Computed values

Calculations on In2CdGa5Se6S2 [#160] (two dopants in close proximity) with r2SCAN+D3(BJ) yield a lattice parameter along the a axis of 7.719 Å, a cell length c of 48.02 Å and a minimum Cd–Cd separation of 4.038 Å.